PET-MAD-S 1.6 (machine-learned potential) gives substitutional Sr on the Ca site (Sr_Ca) in BaCaAu2 (space group P4/mmm) (1 in 8) a substitutional energy of 0.1 eV.

SevenNet-0 (machine-learned potential) gives substitutional Se on the P site (Se_P) (site 2 of 2) in Ga4NP3 (space group Pmm2) (1 in 12) a substitutional energy of -0.4 eV.

HSE06 hybrid DFT gives substitutional Pb on the Ga site (Pb_Ga) in K2LiGaAs2 (space group Cmce) (1 in 4) (remark: doubtful: it includes the strain energy of another functional's geometry) a substitutional energy of 1.6 eV.

HSE06 hybrid DFT predicts that substitutional Sn on the Sb site (Sn_Sb) (next to 3 Ga and 1 In) in InGa5Sb6 (space group P2) (1 in 12) (remark: doubtful: it includes the strain energy of another functional's geometry) has a substitutional energy of 1.0 eV.

DFT-LDA predicts that substitutional Se on the As site (Se_As) in Rb5AgAs2 (space group R-3m) (1 in 8) (remark: doubtful: it includes the strain energy of another functional's geometry) has a substitutional energy of -0.7 eV.

r2SCAN meta-GGA gives substitutional Te on the As site (Te_As) (next to 1 Al and 3 Ga) in Ga2Al2AsSb3 (space group Pm) (1 in 4) (remark: doubtful) a substitutional energy of 0.8 eV.

HSE06 hybrid DFT gives substitutional Br on the S site (Br_S) in Na2Al2SSe3 (space group C2) (1 in 6) (remark: doubtful: it includes the strain energy of another functional's geometry) a substitutional energy of 2.3 eV.

r2SCAN meta-GGA gives substitutional Te on the Se site (Te_Se) (4-fold site) in Cr4TiSe8 (space group P-3m1) (1 in 16) a substitutional energy of 0.7 eV.

SG4 gives substitutional Zr on the Hf site (Zr_Hf) in HfTiSi2O8 (space group Pm) (1 in 4) (remark: doubtful: it includes the strain energy of another functional's geometry) a substitutional energy of 0.5 eV.

r²SCAN+rVV10 predicts that Hf substituting for Mo in wolframite-type MgMoO4 (space group P2/c) (1 in 4) has a substitutional energy of 0.5 eV.

MACE-MPA-0 (machine-learned potential) predicts that Sb substituting for S in Ag2In2SSe3 (space group C2) (1 in 4) has a substitutional energy of 1.1 eV.

r²SCAN+SOC predicts that substitutional Zn on the Si site (Zn_Si) (5-fold site) in MgLa2Cu4Si3 (space group C222) (1 in 9) (remark: doubtful: it includes the strain energy of another functional's geometry) has a substitutional energy of 1.0 eV.

r2SCAN meta-GGA gives substitutional Zn on the Al site (Zn_Al) (site 1 of 2) in In3AlAs4 (space group Pm) (1 in 4) (remark: doubtful) a substitutional energy of 1.1 eV.

GGA-PBEsol predicts that substitutional Hf on the Sc site (Hf_Sc) (site 2 of 2) in Sc3S4 (space group Cmmm) (1 in 12) has a substitutional energy of 1.0 eV.

r2SCAN meta-GGA predicts that O substituting for As (site 3 of 3) in InGa5PAs5 (space group P2) (1 in 10) has a substitutional energy of -0.4 eV.

DFT-LDA predicts that substitutional Ir on the Al site (Ir_Al) in MoSi2-type Cr2Al (1 in 9) (remark: doubtful: it includes the strain energy of another functional's geometry) has a substitutional energy of 0.4 eV.